DFT results

With HSE06 on r2SCAN geometries, we obtain for an O atom (bonded to 2 Ga and 1 Zn at 1.82 to 2.07 Å) in a-InGaZnO4 at a low density of 5.24 g/cm³ (non-defective cell, melt-quench realization 4) (remark: such values missed their lab check; a learned potential made the glass) a ¹⁷O quadrupole coupling constant (C_Q) of 3.67 MHz.